| Compound | Method | Remark | Heat of reaction at 298 K (ΔH) [eV] |
|---|---|---|---|
| the reaction 3 Al(CH3)3(g) + 1/2 [RhCl3]2(g) + 3/2 H2(g) → Rh(s) + 3 Al(CH3)2Cl(g) + 3 CH4(g) | ωB97M(2) with measured sublimation enthalpies | the same calculation in ωB97M-V missed its lab check | -7.68 |